DFT results

Q: What does DFT-r2SCAN give for Mn₅ZnGa₄ in P4/mmm, No. 123?
A: The density is 7.30 g/cm³, the energy above competing phases is 11 meV/atom, the cohesive energy is 3.10 eV/atom and the states at Fermi level is 0.47 per eV per atom.

Q: What does DFT-r2SCAN give for Sc₅TlGa₂ (001) in I4/mcm, No. 140?
A: The work function is 4.24 eV.

Task: estimate the DFT-r2SCAN result for a single magnesium impurity atom in Co₄Ir₃ in Immm, No. 71.
Answer: heat of solution of Mg -0.44 eV, heat of solution of Mg at saturation 0.80 eV and change of volume by one atom of Mg 6.1 Å³

Task: estimate the the study of a molecule's splitting in DFT (r2SCAN, on a path from the gas that only a learned potential relaxed) result for TbCuGe (101̄2) in P6₃mc, No. 186 (remark: on the first side of (10−12)).
Answer: barrier to splitting gaseous H2 in r2SCAN 0 eV

Q: What does DFT-r2SCAN give for Ti4Ni2As3 in Amm2?
A: The bulk modulus is 165 GPa.

Q: What does DFT-r2SCAN give for the (0001) surface of LaGd2Ni9 in R-3m?
A: The surface energy is 1.60 J/m².

Q: What does DFT-HSE06 give for Mg₇NiTa₁₆O₄₈ in Fmmm, No. 69?
A: The calculated band gap is 4.45 eV.

Q: What does r2SCAN+rVV10 give for SrV₂O₅ in Pmmn, No. 59?
A: The elongation of the equilibrium shape is 1.152, the flatness of the equilibrium shape is 1.04, the share of the equilibrium shape on its main form of face is 36 %, the mean surface energy of the equilibrium shape is 1.05 J/m², the formation energy of a 5 nm particle is -2.841 eV per atom and the sphericity of the equilibrium shape is 0.91.

Q: What does DFT-r2SCAN give for HfZr₃O (32̄1̄2) in R3̄, No. 148?
A: The surface energy is 1.97 J/m².

Q: What does r2SCAN+U give for Cu₇Mn₁₁O₂₄ in P1, No. 1?
A: The bulk modulus is 164 GPa.

Q: What does r2SCAN+rVV10 give for ScPt₂In in Fm3̄m, No. 225?
A: The net moment is 0.00 μB per atom.

Task: estimate the DFT-r2SCAN result for a neutral oxygen monovacancy (V_O) in Sr₂RuNbO₆ in I4/m, No. 87.
Answer: change of the net moment by a vacancy 0.00 μB